{"formula": "CsRbAgBiBr6", "sg": "P4mm", "xc": "PBEsol", "remark": "doubtful: the cell and its end members may not have kept one structure", "excess enthalpy over a mechanical mixture of P4/mmm Cs2AgBiBr6 and P4/mmm Rb2AgBiBr6 [meV atom⁻¹]": -0.861}